Simulation summary

Q: What does LAK on r2SCAN geometries give for an O atom (bonded to 1 In and 3 Zn; 2.50 Å from the defect) at an O vacancy holding two H (charge 0; as two H on metals; the missing O was bonded to 2 Ga and 1 Zn; nearest metals Ga at 1.9 Å, Zn at 2.1 Å, Ga at 2.5 Å, Ga at 3.1 Å and Zn at 3.4 Å) in amorphous InGaZnO₄ (remark: such values missed their lab check; a learned potential made the glass)?
A: The quadrupole coupling C_Q of ¹⁷O is -2.34 MHz.